First-principles data

| Formula | System | Method | Remark | Segregation energy from a substitutional site in bulk Si (negative if bound) (most stable site) [eV] |
|---|---|---|---|---|
| Au substituting for Si at the Σ5 (001) twist grain boundary in diamond-cubic Si | charge state q = 0, one solute per 1.48 nm² of boundary | DD-PBE0 | not checked against measurements | -1.01 |